Calculated properties

DD-PBE0 gives interstitial H in a non-crystalline In-Ga-Zn mixed oxide (In:Ga:Zn = 10:1:1 by moles of metal) (mean over sites, Fermi level at the conduction band minimum, against ½H2) (remark: a learned potential made the glass; not checked against measurements) a formation energy at charge +1 of -0.96 eV and a formation energy E_f of the -1 charge state (-1 state restricted to the hydride) of 1.08 eV.

PBE0-D3(BJ)/SMD//B3LYP-D4 gives the process CH3C(O)OOH + Ge(SiH3)(OSiH3)3 → CH3COOH + Ge(OSiH3)4 in the aqueous phase (undissociated molecules at 1 mol/L in pure water, no explicit solvent) (remark: checked against only a few measurements) a Gibbs free energy of reaction at 25 °C of -414.7 kJ mol⁻¹.

a collision-limit estimate on ωB97M-V//PBE0-D3(BJ) gives the gas-phase reaction HfCl4(NCMe) → HfCl4 + MeCN (NCMe: acetonitrile) (remark: not checked against measurements) an upper-bound log10 k(p→∞) at 200 °C, with k in s⁻¹ of 9.6, an upper-bound log10 k(p→∞) at 300 °C, with k in s⁻¹ of 10.9 and an upper-bound log10 k(p→∞) at 400 °C, with k in s⁻¹ of 11.8.

HSE06 on r²SCAN geometries gives an H atom (of a hydroxyl; nearest O at 0.970 and 1.98 Å; its O has Zn at 1.96 Å (which has 3 O), In at 2.08 Å (6 O)) at an O vacancy holding two H (charge +2; as one H on metal and a hydroxyl; the missing O was bonded to 3 In and 1 Zn; nearest metals In at 2.0 Å, Zn at 2.1 Å, In at 2.3 Å, In at 2.7 Å and Ga at 3.1 Å) in a-InGaZnO (In:Ga:Zn = 4:2:3) (remark: such values missed their lab check, which had only other elements; a learned potential made the glass) a NQCC C_Q for ²H of 0.281 MHz and a quadrupolar asymmetry of 0.08.

ωB97M-V//PBE0-D3(BJ) predicts that the gas-phase reaction SiPh(OMe)3 → Si(OMe)3 + Ph (remark: not checked against measurements) has a BDE at 298 K of 458.1 kJ mol⁻¹, a free energy change ΔG for the reaction at 298 K, 1 bar of 401 kJ mol⁻¹, a free energy change ΔG for the reaction at 500 K, 1 bar of 361 kJ mol⁻¹ and a free energy change ΔG for the reaction at 700 K, 1 bar of 322 kJ mol⁻¹.

PBE0-D3(BJ) on r²SCAN+rVV10 geometries predicts that the reaction Si-C + NH3 → Si-NH2 + H-C of one molecule with one Si-C bond in SiCO glass without hydrogen (carbon content 9 at.%, represented by Si42C10O64) (lowest found in a search over such bonds) (remark: the same calculation in r2SCAN+rVV10 missed its lab check on reaction energies; the glass is a bond-switching model) has a net reaction energy E_rxn (reference: molecule in vacuum and empty glass matrix, negative values favorable) of -2.03 eV.

PBE0-D3(BJ)//ωB97X-D3(BJ) predicts that the gas-phase ion-pair formation e⁻ + La(iPrCp) → La⁺ + iPrCp⁻ + e⁻ (remark: not checked against measurements; a ground state's spin is unsure; an atom's spin-orbit lowering may be too small) has a thermodynamic threshold energy at 0 K of 7.88 eV.

ωB97M-V/C-PCM//B3LYP-D4 gives hydrolysis of the Ge–O bond of GeF3-OSiH3 (a cluster model of SiGe oxide) in aqueous solution (3 further explicit waters, in pure water, an alternative to the lowest path found, associative path) (remark: this method missed its lab check; rough, as a constrained structure stands in for a saddle) an activation free energy at 25 °C (largest rise from the reactants or any earlier minimum) of 53.5 kJ mol⁻¹.

PBE0-D3(BJ)//ωB97X-D3(BJ) gives the gas-phase dissociation GeMe(NH2)2 → Ge(NH2)2 + CH3 (remark: not checked against measurements) a BDE at 0 K of 1.10 eV.

r2SCAN predicts that Ni on Rh's site at the intrinsic stacking fault on (111) in elemental rhodium (Rh) (No. 225) has a local magnetic moment on Ni in the site adjacent to the fault plane of 0.84 Bohr magnetons and a m_Ni away from the fault (bulk-like site) of 0.84 Bohr magnetons.

LC-ωPBE-D3(BJ)/SMD//B3LYP-D4 gives the aqueous oxidation of the Si-C bond of SiF3-CH3 (a cluster model of a low-k organosilicate) by H2O2 with F⁻ (3 further explicit waters, etchant at 1 mol/L, its parts already together, multistep oxidation) (remark: this method missed its lab check) a Gibbs free energy of the reactant complex relative to the separated reactants at 25 °C of 28.5 kJ mol⁻¹, a Gibbs free energy difference ΔG at 25 °C of transition state 1 (Si-O formation accompanied by H transfer) with respect to the sum of the isolated reactants of 38.3 kJ mol⁻¹, a ΔG_IM relative to the sum of the isolated reactants (adduct intermediate, T = 25 °C) of 26.9 kJ mol⁻¹, a Gibbs energy of the second transition state relative to the separated reactants (Si-O forms, C-O forms, Si-C breaks, O-O breaks and H transfer, 25 °C) of 154.4 kJ/mol and a relative Gibbs energy of the post-reaction complex (25 °C, separated reactants as zero) of -348.7 kJ mol⁻¹.

r2SCAN gives F segregated to the coincidence interface between Mo(110) and Ti(0001) (one solute atom per 1.05 nm², matched at 15:14 surface cells, rotated by 0.4°, Ti strained by 1.4% and -0.6%) (remark: this method missed its lab check; an idealized interface, with no sites tried inside the Ti; the partner has distorted; a lower, rearranged form isn't counted; the host has moments that may be an artifact) a Δ(2γ_int) per solute atom in the Rice-Wang model, solute on the Ti fracture surface (negative = embrittling) of -1.84 eV and a ΔW_sep per unit area, solute staying with the Ti slab on separation of -0.28 J m-2.

transition-state theory on HSE06-D3(BJ)//r²SCAN+rVV10 predicts that the reaction [C2H3O2]* + AlMe2(OiPr) → Me* + [C2H3O2]AlMe(OiPr)* (AlMe2(OiPr) = isopropoxodimethylaluminium) at a full inhibitor layer of acetic acid (bound by AcOH + OH* → C2H3O2* + H2O; 5.4 per nm²) on amorphous Al2O3 with 7.2 OH per nm² (1.11 nm² cell, gas at 10 Pa) (remark: not checked against measurements; one patch of a glass that a learned potential made; the product can fall back, so it assumes a further step that takes 1 s; the reference layer relaxed to a lower form; the slab has a lower form; with estimated vibrations) has a log10 of the net rate per site in s⁻¹ at 150 °C, for this reaction in the absence of competing ones of -21.8, a log10 of the net rate per site in s⁻¹ at 250 °C, for this reaction in the absence of competing ones of -21.2 and a log10 of the net rate per site in s⁻¹ at 350 °C, for this reaction in the absence of competing ones of -20.8.

PBEsol + Boltzmann transport with a constant mean free path gives Ni3AuSi6 (R-3m) (r2SCAN structure) (remark: not checked against measurements) a three-axis average of the transverse orbital MR at a field-mean free path product of 100 T nm of 1.3 %, a three-axis average of the transverse orbital MR at a field-mean free path product of 1000 T nm of 50 %, a longitudinal orbital magnetoresistance Δρ/ρ at Bℓ = 100 T nm, averaged over three axes of 0.97 % and a longitudinal orbital magnetoresistance Δρ/ρ at Bℓ = 1000 T nm, averaged over three axes of 34 %.

harmonic transition-state theory on RPBE//rev-vdW-DF2 predicts that the reaction Ru(EtCp)* + O* → Ru(cyclo[C(CH2CH2)CHCHCHCH])* + OH* on Ru(10-11) has a log10 of the forward rate constant in s⁻¹ at 200 °C, per site at unit coverages of -5.6, a log10 of the forward rate constant in s⁻¹ at 300 °C, per site at unit coverages of -2.5, a log10 of the forward rate constant in s⁻¹ at 400 °C, per site at unit coverages of -0.3 and a log₁₀(k_−1/s⁻¹), reverse step, per site with θ = 1 for each reacting adsorbate, T = 300 °C of 4.1.

HSE06 gives Cu in an interstitial position in diamond-cubic germanium (in its lowest form at each charge) a triply degenerate eigenvalue of the elastic dipole tensor (q = +1, E_F = E_v, > 0 for dilatation of the crystal) of 4.3 eV.

r2SCAN predicts that SiGe (F-43m) with In on 6.25% of the Ge sites (1.5×10²¹ cm⁻³) (ordered alloy, periodic array of neutral dopants, at the undoped r2SCAN lattice, no spin-orbit coupling) (remark: not checked against measurements) has a VBM position above E_F in the charged, jellium-compensated undoped cell with the same hole count of 0.448 eV.

ωB97X-D3(BJ) gives gaseous Ru(CO)3(NCMe)⁻ (doublet, anion of: (acetonitrile)tricarbonylruthenium) a highest CO ligand spin population (Hirshfeld) of 0.24 and a Hirshfeld spin population on the acetonitrile ligand of 0.14.

PBE0-D3(BJ)//ωB97X-D3(BJ) predicts that SH⁻ formation from Nb(SH)3 by gas-phase DEA with loss of neutral Nb(SH)2 (remark: not checked against measurements; the neutral has a lower form) has a thermodynamic threshold energy at 0 K of 1.35 eV.

ωB97X-D3(BJ) gives the gas-phase reaction Si(CH3)3(N(CH3)2) + Si(NH2)(OSiH3)3 → Si(CH3)3(NHSi(OSiH3)3) + HN(CH3)2 (second reactant: a molecular model of an amino group on oxide; surface modeled: silicon oxynitride) a length of the first reactant's silicon–nitrogen bond undergoing reaction of 1.74 Å, a Mayer bond order of the reacting Si-N bond in the first reactant of 1.07, a Hirshfeld charge of Si in the first reactant of 0.41 e, a length of the hydrogen–nitrogen bond that reacts in the second reactant of 1.01 Å and a Mayer bond index for the H-N bond that reacts in the second reactant of 0.93.

r²SCAN+rVV10 predicts that the etch step (*Si)2(*SiBr)SiBr → (*Si)2SiBr2 + *Si (Br moving from its neighbour; once the site has reacted with 1 Br2) on clean silicon (100) surface with buckled Si-Si dimers and p(2×2) periodicity (1.18 nm² cell) has a Si-Br separation at the saddle point (bond formed in the reaction) of 2.38 Å, a silicon-bromine distance in the transition-state geometry, for the bond that breaks of 2.72 Å and a lower bound for the TS imaginary mode (magnitude) of 119 cm^-1.

RPBE on rescaled r²SCAN geometries gives C in an interstitial position in columbium (Nb) (No. 229) (most stable site, C next to 6 Nb, C taken from CH4 with release of H2) (remark: the same calculation in r2SCAN missed its lab check on heats of solution) a solution energy without ZPE correction of 0.53 eV and a heat of solution with the ZPE correction calculated in r2SCAN of -0.01 eV.

transition-state theory on r²SCAN+rVV10 gives the reaction N-H* + Hf(NMe2)4 → N-Hf(NMe2)3* + HNMe2 (Hf(NMe2)4 = tetrakis(dimethylamido)hafnium) at a full inhibitor layer of acetylacetone (enol) (bound by Hacac + NH2* → C5H7O2* + NH3; 3.4 per nm²), less one molecule per cell, on amorphous Si3N4, surface groups: 4.3 NH2/nm² + 4.3 NH/nm² (1.16 nm² cell, gas at 10 Pa) (remark: not checked against measurements; its edge-sharing tetrahedra may be unusually reactive; one patch of a glass that a learned potential made; the slab has a lower form; with estimated vibrations) a log10 of the net rate per site in s⁻¹ at 150 °C, for this reaction in the absence of competing ones of -20.5, a log10 of the net rate per site in s⁻¹ at 250 °C, for this reaction in the absence of competing ones of -17.8 and a log10 of the net rate per site in s⁻¹ at 350 °C, for this reaction in the absence of competing ones of -16.0.

r2SCAN gives a free-standing 0.85 nm diameter [010] nanowire of TiSi (Pnma) (14 atoms per repeat, as Ti7Si7, 300 K, current along the wire) (remark: not checked against measurements; magnetic here, unlike the bulk, perhaps spuriously) a ballistic conductance G_b of 2.50 G₀, an area-normalized ballistic conductance of 0.341 ×10¹⁵ S/m², a ballistic conductance per area normalized to the bulk value of 1.36, a ratio of electrical conductivity to that of the bulk for a common constant relaxation time of 0.845 and a majority-spin ballistic conductance fraction G_maj/(G_maj + G_min) of 57 %.

PBEsol gives Ru self-diffusion along the coincidence interface of Ru(0001) with N-terminated WC-type TaN(0001) (matched at 16:13 surface cells, rotated by 13.9°, TaN strained by 2.2% and 2.2%) (remark: the same calculation in r2SCAN missed its lab check; an idealized interface) a formation energy of a Ru vacancy, E_f^vac of 0.73 eV and a SIA formation energy of Ru of 5.20 eV.

ωB97X-D3(BJ) predicts that the insertion channel of the gas-phase SiCl2 + SiF4 reaction leading to SiCl2FSiF3 has a ΔS‡(298 K, 1 bar) relative to separated reactants on the singlet surface of -155.0 J/(mol K) and a ZPE contribution to ΔH‡ relative to the separated reactants on the singlet surface of 1.5 kJ mol⁻¹.

r²SCAN+rVV10 predicts that the reaction O(surface) + Cl2(g) → 2 Cl(surface) + 1/2 O2(g) on initially bare wurtzite ZnO(10-10) after O → 2 Cl substitution of 3.0 O per nm² (1.34 nm² cell) (remark: not checked against measurements; a rebuilt layer, which a real surface needn't reach) has a mean energy change of the reaction on going from zero to this coverage of -2.02 eV.

B2GP-PLYP-D3(BJ)//ωB97X-D3(BJ) gives dissociative ionization of gaseous SbH2Br into SbHBr + H⁺ + 2 e⁻ by electron impact (remark: not checked against measurements) a thermodynamic threshold energy at 0 K of 16.17 eV.

HSE06 + one-dimensional multiphonon theory gives Sb on the Ga site in indium gallium zinc oxide (InGaZnO4) (No. 10) (with its cations ordered, net spin 0 μB at charge +2 and 1 μB at charge +1) (remark: one charge is never the lowest (negative U); from an extrapolated curve; near or past the s-wave limit, so it only shows fast capture; such values missed their lab check badly, and real capture can be far faster) a direct NMP electron capture cross section, 300 K, charge state +2 of 2.3e-13 cm², a direct NMP electron capture cross section, 150 K, charge state +2 of 7e-14 cm², a direct NMP electron capture cross section, 450 K, charge state +2 of 3.9e-13 cm², a direct multiphonon rate coefficient for electron capture at T = 300 K into the defect with initial charge q = +2 of 5.4e-06 cm³/s and an E_a of the electron capture cross section around 300 K, defect initially in charge state +2 of 0.04 eV.

PBE0-D3(BJ)//ωB97X-D3(BJ) predicts that the H⁺ + Zr + 2e⁻ channel in the electron ionization of gas-phase ZrH (remark: not checked against measurements; a ground state's spin is unsure; an atom's spin-orbit lowering may be too small) has a thermodynamic threshold energy at 0 K of 16.45 eV.

r2SCAN predicts that InGaZnO4 (space group R3m) doped with 1.4×10²¹ cm⁻³ F on 2.78% of the O sites (crystal with Ga and Zn in separate layers, periodic array of neutral dopants, site beside 1 Ga and 3 Zn, at the undoped r2SCAN lattice, site symmetry m, no spin-orbit coupling) (remark: the same calculation in HSE06 missed its lab check; another form is close in energy, and other methods may prefer it) has a conductivity effective mass along c (pristine host, rigid-band model, same electron density) of 0.519 m_e and a Drude effective mass transverse to the c axis of the dopant-free host with the same number of electrons in rigid bands of 0.444 m_e.

rev-vdW-DF2 predicts that the band of the antisymmetric Si-O stretch of O bonded to two Si (mixed with the bend of OH bonded to Si; one mode per cell) at the reacting site before the step O-H* + O-SiMe2(NMe2)* → (O)2SiMe2* + HNMe2 (earlier: SiMe2(NMe2)2 binds at O-H and loses NMe2 as HNMe2) on amorphous SiO2 with a surface OH density of 4.1 nm⁻² (1.5 nm² cell) (remark: one small patch, and a learned potential made the glass) has a mean bond distance of the stretching bonds of 1.652 Å.